Calculated properties

r²SCAN gives ZrTl₂Cl₄IBr (space group #8) a density of 4.869 g/cm³, a mean distance to the nearest neighbour of 2.727 Å, a lattice constant a of 13.17 Å, a lattice constant b of 7.182 Å, a β of the conventional cell of 123.5 ° and a mean distance from Br to its nearest neighbour of 2.634 Å. r²SCAN predicts that TaAl₂LiO₆ (space group #58) has a density of 5.738 g/cm³, a mean distance to the nearest neighbour of 1.822 Å, a lattice constant a of 4.787 Å, a lattice constant b of 5.005 Å, a lattice constant c of 8.162 Å and a mean distance from the Al site to its 8 nearest neighbours of 2.184 Å. r²SCAN predicts that pyrophanite (TiMnO3) (space group R-3) (remark: not the ground state) has a density of 4.651 g/cm³, a mean distance to the nearest neighbour of 1.923 Å, a lattice constant a of 5.132 Å, a lattice constant c of 14.16 Å and a mean distance from the Mn site to its 6 nearest neighbours of 2.172 Å. Experiment gives TiMnO3 (R-3) a density of 4.55 g/cm³ (hexagonal, 298 K) and a = 5.126 Å (ilmenite). GGA-PBEsol gives PtV₂ (space group #69) a density of 11.98 g/cm³, a mean distance to the nearest neighbour of 2.647 Å, a lattice constant a of 3.716 Å, a lattice constant b of 3.770 Å, a lattice constant c of 11.75 Å and a mean distance from the Pt site to its 12 nearest neighbours of 2.687 Å. r²SCAN gives Mo₅FeGe₂ (space group #115) a density of 9.616 g/cm³, a mean distance to the nearest neighbour of 2.505 Å, a lattice constant a of 4.896 Å, a lattice constant c of 4.905 Å, a mean distance from Fe to its 14 nearest neighbours of 2.844 Å and a mean distance from Mo to its 14 nearest neighbours of 2.847 Å. r²SCAN predicts that GePb₅C₂ (space group #25) has a density of 8.957 g/cm³, a mean distance to the nearest neighbour of 2.538 Å, a lattice constant a of 3.651 Å, a lattice constant b of 3.666 Å, a lattice constant c of 15.69 Å and a mean distance from the Pb site to its first shell of neighbours of 2.818 Å. GGA-PBEsol predicts that GeS₂ (space group #141) has a density of 3.669 g/cm³, a mean distance to the nearest neighbour of 2.227 Å, a lattice constant a of 5.017 Å, a lattice constant c of 9.837 Å and a mean distance from the S site to its 3 nearest neighbours of 2.422 Å. In the lab, GeS2 (phase not stated) shows a density of 2.94 g/cm³ (287 K). r²SCAN gives Y2RuFeZn (space group Imm2) a density of 6.724 g/cm³, a mean distance to the nearest neighbour of 2.657 Å, a lattice constant a of 4.240 Å, a lattice constant b of 8.513 Å, a lattice constant c of 5.475 Å and a mean distance from the Fe site to its 10 nearest neighbours of 2.859 Å. r²SCAN predicts that BiGa2Al3As6 (space group P3m1) has a density of 4.918 g/cm³, a mean distance to the nearest neighbour of 2.488 Å, a lattice constant a of 4.037 Å, a lattice constant c of 21.02 Å and a mean distance from the Bi site to its 4 nearest neighbours of 2.856 Å. HSE06 gives Ga₂MoNaF₆ (space group #225) a density of 3.959 g/cm³, a mean distance to the nearest neighbour of 2.257 Å, a lattice constant a of 8.549 Å and a mean distance from the Ga site to its 12 nearest neighbours of 3.024 Å. GGA-PBEsol gives LuY₂Mg₃ (space group #123) a density of 4.531 g/cm³, a mean distance to the nearest neighbour of 3.223 Å, a lattice constant a of 3.728 Å, a lattice constant c of 11.22 Å and a mean distance from the Lu site to its 8 nearest neighbours of 3.197 Å. r²SCAN gives NiMo₂FeTa₂ (space group #12) (remark: doubtful: two programs disagree under PBEsol) a density of 12.58 g/cm³. r²SCAN gives Ta2MoAsP2 (space group Amm2) a density of 10.37 g/cm³, a mean distance to the nearest neighbour of 2.512 Å, a lattice constant a of 3.298 Å, a lattice constant b of 10.00 Å, a lattice constant c of 5.773 Å and a mean distance from the Mo site to its 6 nearest neighbours of 2.516 Å. r²SCAN gives FeSi2 (space group I4/mcm) (remark: not the ground state) a density of 5.090 g/cm³, a mean distance to the nearest neighbour of 2.392 Å, a lattice constant a of 5.593 Å, a lattice constant c of 4.673 Å and a mean distance from the Fe site to its 10 nearest neighbours of 2.403 Å. In experiments on FeSi2 (Cmce), the density is 4.9 g/cm³ (300 K). r²SCAN gives Nb3Ru (space group Immm) a density of 9.396 g/cm³, a mean distance to the nearest neighbour of 2.778 Å, a lattice constant a of 3.220 Å, a lattice constant b of 4.542 Å, a lattice constant c of 9.178 Å and a shortest distance from Ru to another atom of 2.776 Å. rVV10 gives SnSe₂ (space group #139) a density of 5.864 g/cm³, a mean distance to the nearest neighbour of 2.924 Å, a lattice constant a of 4.049 Å, a lattice constant c of 19.11 Å and a mean distance from the Se site to its first shell of neighbours of 2.914 Å. Measurements on SnSe2 (trigonal, P-3m1) find a density of 6.01 g/cm³.